First-principles data

* Bi₂Sb₄S₄Te₅ [No. 8], nanosheet, 2 monolayers: HSE12+SOC calculated smallest direct gap 0.351 eV
* CdZn3Se2Te2 [R3m]: DFT-r2SCAN calculated smallest direct gap 1.053 eV
* ordered AgTe₀.₅S₀.₅(100) surface [No. 36], 6.7 Å thick film: DFT-HSE06 calculated smallest direct gap 1.369 eV
* barium magnesium sulfide (BaMgS₂) [No. 62], (001) facet, 13.8 Å thick film: DFT-HSE06 (remark: doubtful: the cell's symmetry or starting geometry may have kept it from a lower structure) calculated smallest direct gap 3.243 eV